DFT results

Task: estimate the DFT-r2SCAN result for a (100) slab of Ta2FeB2 (space group #127) (top layer a half layer of Fe, then B).
Answer: sphere-integrated magnetic moment of the topmost iron atoms 2.75 μB

Task: estimate the DFT-HSE06 result for F on O's site in CuGaOS (space group P21/c).
Answer: (+1/-1) level relative to the valence band maximum 0.83 eV and (+1/-1) level's depth below the conduction band minimum 0.51 eV

Task: estimate the DFT-HSE06 result for a (101) slab of Cs4TlSbCl12 (space group #141) (top layer Cl (out of SbCl3), then a half layer of Cl, 2 Cs, TlCl3 (out of TlCl4) and Cs2Cl2, from the bulk band edges).
Answer: valence band maximum below the vacuum level 7.31 eV

Q: What does DFT-r2SCAN give for a neutral Rh vacancy in NiRhP (space group P4/nmm) (Rh-rich)?
A: The formation energy without structural relaxation is 1.59 eV and the change in total magnetization is 0.0 μB.

Q: What does DFT-HSE06 give for a random solid solution of Ni0.875Mg0.125MoO4 (space group #13)?
A: The calculated E_gap is 3.32 eV.

Task: estimate the DFT-HSE06 result for Mg on Hf's site in HfZrO4 (space group Pc) (an ordered alloy).
Answer: (-1/-2) level relative to the valence band maximum 1.07 eV and (-1/-2) level's depth below the conduction band minimum 4.51 eV

Task: estimate the DFT-HSE06 result for MnGe2Br6 (space group C2/m).
Answer: calculated energy band gap of an isolated layer 3.41 eV

Task: estimate the DFT-HSE06 result for a (331) slab of Cs2SnI6 double perovskite (top layer 2 I (out of CsI3), then CsI (out of CsI3) and Sn, from the bulk band edges).
Answer: electron affinity 5.73 eV

Task: estimate the DFT-HSE06 result for the fluorine–calcium complex (F_i–Ca_Hf) in monoclinic HfO2 (space group #14) (remark: Ca_Hf–F_i can rearrange into a lower defect; shallow levels aren't counted).
Answer: lowest stable charge state -3 e

Task: estimate the r2SCAN with HSE06 band edges result for an antimony atom occupying a germanium lattice site (SbGe) in kyanite-type Al2GeO5 (space group #2) (2i position, fractional coordinates 0.21, 0.7, 0.07).
Answer: PL band width W(300 K) for hole capture by the 0 state 0.80 eV

Q: What does DFT-r2SCAN give for the (001) surface of Sr3YMg4 (space group P4/mmm) (ending in Sr over Mg and, on the other side, ending in Mg over Sr, Mg and Y)?
A: The mean specific surface energy is 0.62 J/m² and the mean surface stress (fxx + fyy)/2 (tension positive) is 0.6 N/m.

Task: estimate the r2SCAN+rVV10 result for ZrSe3 (space group P21/m).
Answer: calculated E_gap 0.61 eV
In the lab, ZrSe3 (P21/m) shows an optical gap of 1.2 eV (ZrSe3 type, optical absorption).